crystal; system; functional; remark; ΔEB(In 3d) with respect to the pristine-film In average [eV]
a-InGaZnO₄ obtained at a quenching rate of 3 K ps⁻¹; "In atom (neighbours O at 2.06, 2.10, 2.16, 2.28 and 2.29 Å; H at 1.95 Å; nearest metal Ga at 2.99 Å; 1.95 Å from the defect) at an O vacancy holding one H (charge +1; as H on metal; the missing O was bonded to 3 In and 1 Zn; nearest metals In at 2.1 Å, In at 2.1 Å, In at 2.5 Å, Zn at 2.7 Å and Ga at 3.1 Å)"; r²SCAN ΔSCF; "not checked against measurements; a learned potential made the glass; without the cell's charged background, about 0.2 eV higher per unit of positive charge"; -0.31